Simulation summary

[M06-SX] rock-salt InP (space group Fm-3m): density of states N(E) averaged over approximately EF ± 0.2 eV = 0.378 states/eV per atom, mean magnitude of the group velocity on the Fermi surface = 8.593 10⁵ m/s